Computed values

Kr [Pm-3n] by HSE06+D3 → calculated direct band gap 8.448 eV; vs experimental value: Kr (solid, Fm-3m): band gap = 11.7 eV (from Wannier series limit, n=2 and 3 lines, optical exciton series)
Y2SbO2 [I4/mmm, no. 139], fixed Y2BiO2 cell by WC → electronic DOS in a window of about ±0.2 eV centered on the Fermi energy 0.137 states/eV per atom